Task: estimate the DFT (r2SCAN) result for Ag1 Np1 O8 Y2 (space group C2/m) (remark: Its Ag is formally divalent, but has no moment here. Opposed spins weren't tried, and may lie lower and have a far wider gap, so this state and its values may be false).
Answer: energy spacing of the two uppermost valence bands 0.20 eV

Q: What does DFT (r2SCAN) give for K3 Pu1 S6 Sc2 (space group C2/m)?
A: The electron DOS effective mass is 20 m0, the electron effective density of states (Nc) at room temperature is 2.2e+21 cm^-3, the energy separation to the next conduction band of the same spin is 0.11 eV, the m*_DOS,h is 18 m0, the effective density of states for holes at room temperature is 1.9e+21 cm^-3 and the ΔE to next VB (same spin) is 0.00 eV.

Q: What does DFT (r2SCAN) give for Ca1 In4 O8 Y1 (space group R3m)?
A: The bulk elastic modulus is 132 GPa.

Task: estimate the DFT (r2SCAN) result for Mo1 Pd1 Rh1 (space group I4mm).
Answer: interband imaginary permittivity ε″ at 0.5 eV 106, interband imaginary permittivity ε″ at 0.75 eV 88, interband imaginary permittivity ε″ at 1 eV 72, interband imaginary permittivity ε″ at 1.25 eV 64, interband imaginary permittivity ε″ at 1.5 eV 43 and interband imaginary permittivity ε″ at 2 eV 30

Task: estimate the r²SCAN+rVV10 result for Al1 Cs6 Sb3 (space group P21/m).
Answer: modulus of rigidity 9.2 GPa, modulus of elasticity in tension 23.0 GPa, negative ratio of transverse to axial strain 0.25, crystal density 4.54 g/cm³, B 15.2 GPa and universal anisotropy factor A_U 0.23

Q: What does r²SCAN+rVV10 give for C12H12N2O3S (space group P-1)?
A: The effective mass of electrons in the [110] direction is 7.7 m0.

Q: What does DFT (r2SCAN) give for Mg1 Ni4 P3 (space group P4/mmm)?
A: The bulk elastic modulus is 163 GPa.

Q: What does DFT (r2SCAN) give for Co6 Ge6 Tb1 (space group P6/mmm)?
A: The real permittivity ε′ at 633 nm is 6.8 and the optical dielectric constant (imaginary part, 633 nm) is 17.

Task: estimate the DFT (r2SCAN) result for Au1 Si3 Sr1 (space group I4mm).
Answer: bulk elastic modulus 90 GPa

Q: What does DFT (r2SCAN) give for Ta3Cr8In (space group P3m1)?
A: The absorption cross section per unit volume of a small sphere in water from 400 to 700 nm is 8.6 μm²/μm³ and the absorption cross section per unit volume of a small sphere in water from 700 to 1350 nm is 3.4 μm²/μm³.

Task: estimate the DFT (r2SCAN) result for As2 Hf3 Mo3 P1 (space group P-62m).
Answer: 450 nm reflectance 51 %, 550 nm reflectance 50 %, 633 nm reflectance 50 % and 650 nm reflectance 50 %

Q: What does DFT (r2SCAN) give for C1 Mn1 Zr1 (space group P-62m)?
A: The net magnetic moment μ is 0.9 μ_B/atom.